First-principles data

Formula & Space group & Case & Method & Remark & Result \\
\hline
CuAu-type InGaAs2 & - & Ag-for-Ga substitution (Ag_Ga), atomically ordered alloy, global-minimum geometry for each charge state q & DFT-HSE06 & not checked against measurements & change in charged-state formation energy at EF = VBM, q = -2, hydrostatic ΔV/V = -1.5% 47 meV; change in charged-state formation energy at EF = VBM, q = -2, hydrostatic ΔV/V = +1.5% -47 meV; ΔE_form (-2% biaxial strain, (001) plane, q = -2, EF at VBM) -57 meV; strain-induced shift in formation energy, uniaxial stress along tetragonal [100], -1% strain, q = -2, EF = E_VBM -88 meV; strain-induced shift in formation energy, uniaxial stress along tetragonal [100], +1% strain, q = -2, EF = E_VBM -65 meV \\
silicon-I & - & complex of Se on a lattice site and Sb on a lattice site (Se_Si–Sb_Si), lowest formation energy configuration for each q & DFT-HSE06 & - & change in charged-state formation energy at EF = VBM, q = +1, hydrostatic ΔV/V = -1.5% 143 meV; change in charged-state formation energy at EF = VBM, q = +1, hydrostatic ΔV/V = +1.5% -142 meV; change in defect formation energy at -2% biaxial strain in the (001) plane, most favorable orientation, charge state +1, Fermi level at the VBM 307 meV; change in defect formation energy at +2% biaxial strain in the (001) plane, most favorable orientation, charge state +1, Fermi level at the VBM -96 meV; change in defect formation energy at -1% strain under uniaxial stress along [110] for charge state +1, most favorable orientation, Fermi level at the VBM 90 meV; change in defect formation energy at +1% strain under uniaxial stress along [110] for charge state +1, most favorable orientation, Fermi level at the VBM -58 meV \\
monoclinic HfO2 & P21/c & Al on Hf's site next to Al on Hf's site, in its lowest form at each charge & DFT-HSE06 & not checked against measurements & change in charged-state formation energy at EF = VBM, q = -2, hydrostatic ΔV/V = -1.5% -97 meV; change in charged-state formation energy at EF = VBM, q = -2, hydrostatic ΔV/V = +1.5% 127 meV; ΔE_form (-2% biaxial strain, (001) plane, q = -2, EF at VBM) -498 meV; ΔE_form (+2% biaxial strain, (001) plane, q = -2, EF at VBM) 356 meV; change in defect formation energy at -1% strain under uniaxial stress along [100], charge state -2, Fermi level at the VBM 23 meV; change in defect formation energy at +1% strain under uniaxial stress along [100], charge state -2, Fermi level at the VBM -15 meV \\
wurtzite zinc(II) oxide & P63mc, No. 186 & complex of a Sn-for-Zn substitution and a F-for-O substitution (Sn_Zn–F_O), lowest formation energy configuration for each q & DFT-HSE06 & the pair may not be bound; not checked against measurements & change in charged-state formation energy at EF = VBM, q = +3, hydrostatic ΔV/V = -1.5% 322 meV; change in charged-state formation energy at EF = VBM, q = +3, hydrostatic ΔV/V = +1.5% -323 meV; ΔE_form (-2% biaxial strain, (001) plane, q = +3, EF at VBM) 598 meV; ΔE_form (+2% biaxial strain, (001) plane, q = +3, EF at VBM) -642 meV; change in defect formation energy at -1% strain under uniaxial stress along [100] for charge state +3, most favorable orientation, Fermi level at the VBM 135 meV; change in defect formation energy at +1% strain under uniaxial stress along [100] for charge state +3, most favorable orientation, Fermi level at the VBM -43 meV \\
zinc-blende indium(III) phosphide & F-43m, No. 216 & Au-for-In substitution (Au_In), lowest formation energy configuration for each q & DFT-HSE06 & the spin is unsure & ΔEf (q = 0) at a hydrostatic volume change ΔV/V0 = -1.5% -52 meV; ΔEf (q = 0) at a hydrostatic volume change ΔV/V0 = +1.5% 49 meV; formation energy relative to the unstrained crystal at -2% biaxial strain in the (001) plane, most stable orientation, defect charge 0 -197 meV; formation energy relative to the unstrained crystal at +2% biaxial strain in the (001) plane, most stable orientation, defect charge 0 -14 meV; change in defect formation energy at -1% strain under uniaxial stress along [110] for charge state 0, most favorable orientation -32 meV; change in defect formation energy at +1% strain under uniaxial stress along [110] for charge state 0, most favorable orientation -34 meV \\
rhombohedral perovskite lanthanum aluminum oxide & - & Zn-for-Al substitution (Zn_Al), lowest formation energy configuration for each q & DFT-HSE06 & rough, as the host's stress is far from linear; the supercell may bias an open shell's anisotropy; it may have changed its form; not checked against measurements & ΔEf (q = 0) at a hydrostatic volume change ΔV/V0 = -1.5% 128 meV \\
tetragonal zirconium orthosilicate & I41/amd, No. 141 & complex of a P-for-Si substitution and a N-for-O substitution (P_Si–N_O), lowest formation energy configuration for each q & DFT-HSE06 & not checked against measurements & change in charged-state formation energy at EF = VBM, q = -2, hydrostatic ΔV/V = -1.5% 175 meV; change in charged-state formation energy at EF = VBM, q = -2, hydrostatic ΔV/V = +1.5% -187 meV; ΔE_form (-2% biaxial strain, (001) plane, q = -2, EF at VBM) 81 meV; ΔE_form (+2% biaxial strain, (001) plane, q = -2, EF at VBM) -134 meV; change in defect formation energy at -1% strain under uniaxial stress along [100] for charge state -2, most favorable orientation, Fermi level at the VBM 12 meV; change in defect formation energy at +1% strain under uniaxial stress along [100] for charge state -2, most favorable orientation, Fermi level at the VBM -30 meV \\
wurtzite gallium(III) nitride & P63mc, No. 186 & complex of F in an interstitial position and a S-for-N substitution (F_i–S_N), lowest formation energy configuration for each q & DFT-HSE06 & not checked against measurements & ΔEf (q = 0) at a hydrostatic volume change ΔV/V0 = -1.5% 374 meV; ΔEf (q = 0) at a hydrostatic volume change ΔV/V0 = +1.5% -362 meV; formation energy at -2% (001) biaxial strain relative to the unstrained crystal, q = 0 733 meV; formation energy at +2% (001) biaxial strain relative to the unstrained crystal, q = 0 -698 meV; change in defect formation energy at -1% strain under uniaxial stress along [100] for charge state 0, most favorable orientation 111 meV; change in defect formation energy at +1% strain under uniaxial stress along [100] for charge state 0, most favorable orientation -126 meV \\
zinc-blende gallium(III) arsenide & - & complex of Li in an interstitial position and a Mg-for-Ga substitution (Li_i–Mg_Ga), lowest formation energy configuration for each q & DFT-HSE06 & - & ΔEf (q = 0) at a hydrostatic volume change ΔV/V0 = -1.5% 98 meV; ΔEf (q = 0) at a hydrostatic volume change ΔV/V0 = +1.5% -96 meV; formation energy relative to the unstrained crystal at -2% biaxial strain in the (001) plane, most stable orientation, defect charge 0 130 meV; formation energy relative to the unstrained crystal at +2% biaxial strain in the (001) plane, most stable orientation, defect charge 0 -157 meV; change in defect formation energy at -1% strain under uniaxial stress along [110] for charge state 0, most favorable orientation 26 meV; change in defect formation energy at +1% strain under uniaxial stress along [110] for charge state 0, most favorable orientation -39 meV \\
cubic magnesia & Fm-3m, No. 225 & complex of a Li-for-Mg substitution and a Ga-for-Mg substitution (Li_Mg–Ga_Mg), lowest formation energy configuration for each q & DFT-HSE06 & the supercell may bias an open shell's anisotropy; not checked against measurements & change in charged-state formation energy at EF = VBM, q = +1, hydrostatic ΔV/V = -1.5% -12 meV; change in charged-state formation energy at EF = VBM, q = +1, hydrostatic ΔV/V = +1.5% 9 meV; change in defect formation energy at +2% biaxial strain in the (001) plane, most favorable orientation, charge state +1, Fermi level at the VBM 12 meV; change in defect formation energy at +1% strain under uniaxial stress along [110] for charge state +1, most favorable orientation, Fermi level at the VBM 35 meV \\
β-gallia & C2/m, No. 12 & complex of a Zn-for-Ga substitution and a S-for-O substitution (Zn_Ga–S_O), lowest formation energy configuration for each q & DFT-HSE06 & not checked against measurements & change in charged-state formation energy at EF = VBM, q = -1, hydrostatic ΔV/V = -1.5% 226 meV; change in charged-state formation energy at EF = VBM, q = -1, hydrostatic ΔV/V = +1.5% -221 meV; ΔE_form (-2% biaxial strain, (001) plane, q = -1, EF at VBM) 330 meV; ΔE_form (+2% biaxial strain, (001) plane, q = -1, EF at VBM) -437 meV; change in defect formation energy at -1% strain under uniaxial stress along [100], charge state -1, Fermi level at the VBM 16 meV; change in defect formation energy at +1% strain under uniaxial stress along [100], charge state -1, Fermi level at the VBM -18 meV \\
4H-silicon carbide & P63mc, No. 186 & complex of a Cl-for-C substitution and an Al-for-Si substitution (Cl_C–Al_Si), lowest formation energy configuration for each q & DFT-HSE06 & not checked against measurements & ΔEf (q = 0) at a hydrostatic volume change ΔV/V0 = -1.5% 318 meV; ΔEf (q = 0) at a hydrostatic volume change ΔV/V0 = +1.5% -314 meV; formation energy at -2% (001) biaxial strain relative to the unstrained crystal, q = 0 866 meV; formation energy at +2% (001) biaxial strain relative to the unstrained crystal, q = 0 -921 meV; change in defect formation energy at -1% strain under uniaxial stress along [100] for charge state 0, most favorable orientation 142 meV; change in defect formation energy at +1% strain under uniaxial stress along [100] for charge state 0, most favorable orientation -201 meV \\
sapphire (aluminium oxide) & - & complex of Cu in an interstitial position and a C-for-O substitution (Cu_i–C_O), lowest formation energy configuration for each q & DFT-HSE06 & the spin is unsure; the supercell may bias an open shell's anisotropy; not checked against measurements & change in charged-state formation energy at EF = VBM, q = +1, hydrostatic ΔV/V = -1.5% 367 meV; change in charged-state formation energy at EF = VBM, q = +1, hydrostatic ΔV/V = +1.5% -356 meV; ΔE_form (-2% biaxial strain, (001) plane, q = +1, EF at VBM) 485 meV; ΔE_form (+2% biaxial strain, (001) plane, q = +1, EF at VBM) -254 meV; change in defect formation energy at -1% strain under uniaxial stress along [100] for charge state +1, most favorable orientation, Fermi level at the VBM 72 meV; change in defect formation energy at +1% strain under uniaxial stress along [100] for charge state +1, most favorable orientation, Fermi level at the VBM -54 meV \\
monoclinic zirconium oxide & P21/c, No. 14 & complex of a Ta-for-Zr substitution and an Al-for-Zr substitution (Ta_Zr–Al_Zr), lowest formation energy configuration for each q & DFT-HSE06 & the supercell may bias an open shell's anisotropy; not checked against measurements & change in charged-state formation energy at EF = VBM, q = -1, hydrostatic ΔV/V = -1.5% -125 meV; change in charged-state formation energy at EF = VBM, q = -1, hydrostatic ΔV/V = +1.5% 146 meV; ΔE_form (-2% biaxial strain, (001) plane, q = -1, EF at VBM) -426 meV; ΔE_form (+2% biaxial strain, (001) plane, q = -1, EF at VBM) 385 meV; change in defect formation energy at -1% strain under uniaxial stress along [100], charge state -1, Fermi level at the VBM -6 meV; change in defect formation energy at +1% strain under uniaxial stress along [100], charge state -1, Fermi level at the VBM 14 meV \\
diamond-cubic germanium & - & complex of N on a lattice site and C on a lattice site (N_Ge–C_Ge), lowest formation energy configuration for each q & DFT-HSE06 & - & change in charged-state formation energy at EF = VBM, q = -1, hydrostatic ΔV/V = -1.5% -266 meV; change in defect formation energy at -2% biaxial strain in the (001) plane, most favorable orientation, charge state -1, Fermi level at the VBM -598 meV; change in defect formation energy at -1% strain under uniaxial stress along [110] for charge state -1, most favorable orientation, Fermi level at the VBM -273 meV; change in defect formation energy at +1% strain under uniaxial stress along [110] for charge state -1, most favorable orientation, Fermi level at the VBM -30 meV \\
cubic yttrium(III) oxide & Ia-3, No. 206 & complex of a Ca-for-Y substitution and a Ca-for-Y substitution (Ca_Y–Ca_Y), lowest formation energy configuration for each q & DFT-HSE06 & the pair may not be bound; not checked against measurements & change in charged-state formation energy at EF = VBM, q = -2, hydrostatic ΔV/V = -1.5% 101 meV; change in charged-state formation energy at EF = VBM, q = -2, hydrostatic ΔV/V = +1.5% -106 meV; change in defect formation energy at -2% biaxial strain in the (001) plane, most favorable orientation, charge state -2, Fermi level at the VBM 50 meV; change in defect formation energy at +2% biaxial strain in the (001) plane, most favorable orientation, charge state -2, Fermi level at the VBM -279 meV; change in defect formation energy at -1% strain under uniaxial stress along [110] for charge state -2, most favorable orientation, Fermi level at the VBM 10 meV; change in defect formation energy at +1% strain under uniaxial stress along [110] for charge state -2, most favorable orientation, Fermi level at the VBM -52 meV \\